Calculated properties

Calculations on ordered Ga0.2Al0.8P0.2Sb0.8 (R3m) ((0001) plane strained biaxially by +2%) with DFT (r2SCAN) yield an E_strained − E_unstrained of 8.687 meV per atom and a ⟨σ∥⟩ (tension positive) of 2.456 GPa. Calculations on CsKWO2F4 (Cm) (-1.5% biaxial strain in the (001) plane) with DFT (r2SCAN) yield a lowest zone-centre optic mode frequency (negative when imaginary) of 48.48 cm-1, a mean clamped-ion dielectric constant of 2.482 and a directionally averaged long-wavelength refractive index of 1.575. With DFT-PBEsol, we obtain for Mn4CoPd (P4/mmm) (remark: doubtful) a net magnetic moment μ of 0.08 μ_B/atom. Calculations on Fe7Co (R-3m) with AM05 (remark: doubtful: it includes the strain energy of another functional's geometry) yield a ΔHf of 0.02 eV atom⁻¹. With revTPSS, we obtain for Al5P4As (I-4m2) (at 3 GPa) a calculated direct gap Eg,dir of 1.575 eV. Calculations on Cu2Zn3 (P-3m1) (cell parameters taken from Cu2Al3) with HSE03 yield a calculated energy band gap of 0.00 eV. Calculations on PbCd5Te5S (R3) with SOGGA yield a ΔHf of -0.29 eV atom⁻¹. Calculations on Sc3IrGa2AlGe2 (Amm2) with PET-OMAD-S (machine-learned potential) yield a ΔHf of -0.85 eV atom⁻¹. Calculations on PtAlGe (F-43m) with hybrid DFT (HSE06) yield a N(E) within ~0.2 eV of EF of 0.327 states/eV per atom, a mean Fermi speed of 9.478 10⁵ m/s, a Hill shear modulus of 32.89 GPa, an aggregate Young's modulus Y (VRH) of 91.24 GPa, a C11 of 165.8 GPa and a C12 of 119.1 GPa. Calculations on Cs5AgI4 (I4/mmm) with DSH yield a calculated energy band gap of 2.93 eV. Calculations on ordered LiHgP0.5Sb0.5 (R3m) with SevenNet-0 (machine-learned potential) (remark: doubtful: it relaxed to a cell whose proportions differ from the given one's by over 8%) yield a V/N of 22.8 Å^3/atom. Calculations on Al2CO (P-4m2) with DFT (r2SCAN) yield a V/N of 11.1 Å^3/atom. Calculations on InGa2Al3Sb6 (P3m1) with PET-OMat-S (machine-learned potential) yield a ΔHf of -0.12 eV atom⁻¹. Calculations on Sr6CuN (C2/m) (cell parameters taken from Sr6AuN) with DFT (r2SCAN) yield a lowest zone-centre optic mode frequency (negative when imaginary) of 50.69 cm-1. With DFT (LDA), we obtain for Mg3SSeTe (Cm) (remark: doubtful: it includes the strain energy of another functional's geometry) a ΔHf of -1.17 eV atom⁻¹. With DFT-PBEsol, we obtain for NaCaP (P-62m) a CBM effective mass of 0.26 m_e.